First-principles data

SnGe (P2/c) by DFT-LDA => d_min(Sn–any atom) 2.812 angstrom